HSE06 run on MgVGe [P4/nmm, #129] finished: elastic stiffness c33 = 212.6 GPa, elastic stiffness c44 = 56.89 GPa, ν_VRH = 0.252, longitudinal wave speed c_L in a polycrystal = 6.009 km s⁻¹, v_t (polycrystal) = 3.461 km s⁻¹, elastic Debye temperature θ_D = 449.3 K
HSEsol run on HfIr2In [Fm-3m, #225] finished: DOS within ~0.2 eV of E_F = 0.667 states/eV per atom
MACE-MPA-0 (machine-learned potential) run on Sc2ZrNbGe2 [P-4m2] finished: VRH shear modulus G = 42.83 GPa, Hill Young's modulus E_H = 112.5 GPa, elastic stiffness c11 = 142.2 GPa, elastic stiffness c12 = 121.4 GPa, elastic stiffness c13 = 54.15 GPa, elastic stiffness c33 = 163.4 GPa
PBEsol run on TaRh2Zn [I4/mmm, #139] finished: elastic stiffness c13 = 215.1 GPa, elastic stiffness c33 = 327.4 GPa, elastic stiffness c44 = 119.6 GPa, ħω_p (directional average) = 4.993 eV, ab-plane unscreened plasma frequency = 2.778 eV, intraband plasma frequency ω_p (E ∥ c) = 7.704 eV
mBEEF run on Li2PbF6 [P-31m, #162] finished: average electron effective mass = 0.96 m_e
r2SCAN+D3(BJ) run on Na2Li2SnO4 [C2/m, #12] finished: average high-frequency dielectric constant = 2.953, orientationally averaged refractive index in the long-wavelength limit = 1.718
HSE06+D3(BJ) run on Cu2TeI5Br [P1, #1] (remark: doubtful) finished: average electron effective mass = 0.79 m_e
r2SCAN run on ScSb2O4Cl [P4/mmm, #123] finished: lowest Γ-point phonon frequency excluding acoustic modes (imaginary reported as negative) = 71.99 cm⁻¹, orientation-averaged phonon thermal conductivity at 300 K = 4.593 W/(m·K), lattice thermal conductivity κ_⊥ (normal to c) at 300 K = 6.075 W/(m·K), lattice thermal conductivity parallel to c (300 K) = 1.629 W/(m·K), average κ_L at 300 K (isotopically pure) = 4.614 W/(m·K)